formula, space group, system, theory, remark, result
monoclinic Nb2CrSe4, "C2/m, #12", uniaxial strain ε = -1% along [100], GFN1-xTB (tight binding), -, computed energy gap 0.0 eV
tetragonal CrN, "I4/mmm, #139", "biaxial ε_∥ = -1%, (001) plane", DFT (LDA), doubtful, N(E) within ~0.4 eV of E_F 0.737 states/eV per atom